compound & space group & case & theory & result \\
\hline
intermetallic Ti2PdCu2Zn2 & R-3m, rhombohedral & neutral palladium antisite on the zinc site, 28-site supercell & HISS & density of states within about 0.4 eV of the Fermi level 0.344 states/eV per atom; spin polarisation near the Fermi level -8.76 %; net spin moment of the cell 5.38 μB; largest spin moment on one atom 1.059 μB \\
Rh2Ni3 & Immm & (001) surface, 6.4 Å film & DFT-r2SCAN & surface energy 2.27 J/m² \\
Sr2CuWO6 & I4/m & (100) surface, 10.7 Å film & DFT-r2SCAN & surface energy 1.11 J/m² \\
intermetallic Ru4Co7Ni & P3m1, trigonal & - & PBEsol+DMFT & largest lasting moment of a d shell in the paramagnet 0.909 μB; largest instantaneous moment of a d shell 1.661 μB \\